DFT results

Ga3ZnHgAs3Se2 (Pca2_1, #29) | r²SCAN+rVV10 | shear modulus: 33 GPa | Young's modulus: 86 GPa
Mo3NH3 (R-3m), (0001) surface | r²SCAN+rVV10 | surface energy: 0.24 J/m²
BeZn3Te4 (Pmn2_1, #31) | r²SCAN+rVV10 | calculated band gap: 2.16 eV
rock-salt ScN (Fm-3m), (100) surface | r2SCAN | ionization potential: 3.69 eV